Simulation summary

rhombohedral Sr3P2O8(01-12) deposited on cubic ScNiBi(110)
functional: r²SCAN+rVV10
work of separation: 0.847 J/m2
shortest distance across the interface: 2.07 angstrom
interface dipole Δ: -1.41 eV

cubic SrO(100) deposited on chalcopyrite CuBS2(101)
functional: r²SCAN+rVV10
work of separation: 0.943 J/m2
shortest distance across the interface: 1.91 angstrom
interface dipole Δ: -1.99 eV

δ-NbN(100) deposited on cubic Rb2Te(111)
functional: r²SCAN+rVV10
remark: this method failed a lab check: work of separation
work of separation: 0.337 J/m2

rhombohedral AgScO2(0001) deposited on tetragonal AlInP2(100) [zincblende (110)], fit 2
functional: r²SCAN+rVV10
work of separation: 1.75 J/m2
shortest distance across the interface: 1.79 angstrom
interface dipole Δ: -2.53 eV

cubic Si(100) deposited on orthorhombic MgTi2O5(001)
functional: r²SCAN+rVV10
work of separation: 1.26 J/m2
shortest distance across the interface: 1.68 angstrom
interface dipole Δ: 0.823 eV

Pnma GeSe(001) on Pnnm InS(100), fit 2
functional: r²SCAN+rVV10
work of separation: 0.618 J/m2
shortest distance across the interface: 2.37 angstrom
interface dipole Δ: -1.67 eV

rhombohedral Ni3C(01-12) deposited on hexagonal LaZn5(11-21)
functional: r²SCAN+rVV10
work of separation: 3.71 J/m2
shortest distance across the interface: 2.41 angstrom
contact potential across the interface: 0.683 eV

tetragonal Sn(100) deposited on cubic Xe(100)
functional: r²SCAN+rVV10
remark: this method failed a lab check: work of separation
work of separation: 0.161 J/m2

P-6m2 WC(10-10) on Fm-3m SrS(100)
functional: r²SCAN+rVV10
remark: this method failed a lab check: work of separation
work of separation: 0.864 J/m2

hexagonal Mo2GaC(0001) deposited on B2 ErMg(110), fit 3
functional: r²SCAN+rVV10
work of separation: 3.63 J/m2
shortest distance across the interface: 2.80 angstrom
contact potential across the interface: 0.929 eV

orthorhombic PdSe2(001) deposited on cubic BAs(110)
functional: r²SCAN+rVV10
work of separation: 0.567 J/m2
shortest distance across the interface: 2.00 angstrom
interface dipole Δ: -0.249 eV

cubic RbCaF3(100) deposited on tetragonal MnO2(100)
functional: r²SCAN+rVV10
work of separation: 0.795 J/m2
shortest distance across the interface: 1.92 angstrom
interface dipole Δ: -1.68 eV